Simulation summary

[r²SCAN on HSE06 geometries] baddeleyite (zirconium(IV) oxide), Fe replacing Zr, charge 0, spin 2, about C1 symmetry, nucleus: Zr with 7 O at 2.04 to 2.27 Å, 3.15 Å from the atom with the most spin (remark: not checked against measurements; the ground state is unsure): quadrupole coupling eQVzz/h of ⁹¹Zr = -21.8 MHz